- P substituting for Si at the PtSi(001)/Si(001) interface, 0.84×10¹⁴ per cm²: r2SCAN (remark: the Fermi level reaches a band edge; an idealized interface; this method failed its lab check) Schottky barrier height change for electrons relative to the clean interface -0.17 eV
- Sb_(Ge,Si) at the NiSi<sub>0.5</sub>Ge<sub>0.5</sub>(010)/Si<sub>0.5</sub>Ge<sub>0.5</sub>(001) interface, 1.62×10¹⁴ per cm²: r2SCAN (remark: an idealized interface; this method failed its lab check) Schottky barrier height change for electrons relative to the clean interface -0.17 eV
- La replacing Ti at the interface between C49-TiSi<sub>2</sub>(010) and Si(001), 0.84×10¹⁴ per cm²: r2SCAN (remark: an idealized interface; this method failed its lab check) Schottky barrier height change for electrons relative to the clean interface 0.01 eV
- As impurity on the Ge site at the Al(001)/Ge(001) interface, 1.55×10¹⁴ per cm²: r2SCAN (remark: an idealized interface; this method failed its lab check) Schottky barrier height change for electrons relative to the clean interface -0.02 eV
- C in place of Si at the interface of IrSi(001) on Si(111), 1.3×10¹⁴ per cm²: r2SCAN (remark: another sort of site lies lower; an idealized interface; this method failed its lab check) Schottky barrier height change for electrons relative to the clean interface 0.00 eV
- O interstitial at the TiN(111)/Si(111) interface, 1.95×10¹⁴ per cm²: HSE06 (remark: another sort of site lies lower; a lone dopant may differ; an idealized interface; the same calculation in r2SCAN failed its lab check) Schottky barrier height change for electrons relative to the clean interface 0.26 eV
- Ti(0001)/4H-SiC(0001) contact with an interfacial F interstitial, 3.05×10¹⁴ per cm²: r2SCAN (remark: a lone dopant may differ; an idealized interface; this method failed its lab check on Si and Ge) Schottky barrier height change for electrons relative to the clean interface 0.01 eV
- bismuth replacing silicon at the interface between NiSi(212) and Si(001), 1.69×10¹⁴ per cm²: HSE06 (remark: a lone dopant may differ; an idealized interface; the same calculation in r2SCAN failed its lab check) Schottky barrier height change for electrons relative to the clean interface -0.22 eV
- carbon replacing silicon at the interface between NiSi(212) and Si(001), 0.56×10¹⁴ per cm²: r2SCAN (remark: another sort of site lies lower; an idealized interface; this method failed its lab check) Schottky barrier height change for electrons relative to the clean interface -0.01 eV
- S in place of Si at the interface of NiSi(100) on Si(111), 1.3×10¹⁴ per cm²: HSE06 (remark: an idealized interface; the same calculation in r2SCAN failed its lab check) Schottky barrier height change for electrons relative to the clean interface -0.07 eV